Computed values

| Compound | Space group | Theory | Minimum first-shell coordination distance d_min of Bi [Å] | Maximum distance from Bi to its first-shell neighbors [Å] |
|---|---|---|---|---|
| Bi2Sb2As3Br3 | Cm, monoclinic | PBE+D3(BJ) | 2.794 | 2.977 |
| Bi4ZnMgO12 | Pm, monoclinic | DFT (PBEsol) | 2.076 | 2.175 |
| Bi2Sn2Ni3 | C2/m, monoclinic | DFT (PBEsol) | 2.597 | 2.796 |